a-SiO2 (4.1 OH/nm²), reaction O-H* + Hf(OiPr)4 → O-Hf(OiPr)3* + iPrOH (Hf(OiPr)4 = tetraisopropoxohafnium), lateral cell area 1.45 nm², under 10 Pa of gas; transition-state theory on r²SCAN+rVV10 (remark: this method missed its lab check on sticking probabilities; a lower path may exist; one patch of a glass that a learned potential made; the slab has a lower form); Arrhenius E_a of the reaction from the adsorbed state at 250 °C: 0.33 eV; log10 of the attempt frequency for reaction from the adsorbed state in s⁻¹ at 250 °C: 12.2; decadic logarithm of the rate coefficient in s⁻¹ for reaction out of the adsorbed state at 250 °C: 9.0; log10 of the reverse rate constant in s⁻¹ at 250 °C: 5.2; log10 of the reaction probability per surface collision at 250 °C: 0.0